Q: What does HISS+SOC give for orthorhombic O$_{4}$PdSr$_{2}$ in Pbam, orthorhombic?
A: The calculated lowest direct band-gap energy E$_{dir}$ is 3.341 eV and the hole eff. mass (directional harmonic avg.) is 1.661 m₀.

Q: What does hybrid DFT (HSE06) give for orthorhombic CsGaH$_{4}$(100) surface in Pnma, orthorhombic (4.9-Å-thick slab) (remark: doubtful: the cells may differ in a second way, such as a distortion that only some of them made, so their differences needn't come from the stated change)?
A: The calculated lowest direct band-gap energy E$_{dir}$ is 5.942 eV.

Q: What does HISS give for tetragonal Cd$_{4}$SSe$_{2}$Te(100) surface in I$\bar{4}$2m, tetragonal (6.1-Å-thick slab)?
A: The calculated lowest direct band-gap energy E$_{dir}$ is 3.369 eV.

Task: estimate the hybrid DFT (HSE06) result for the (11-20) surface of BaTlAs in P3m1 (6.9 Å film).
Answer: calculated lowest direct band-gap energy E$_{dir}$ 1.197 eV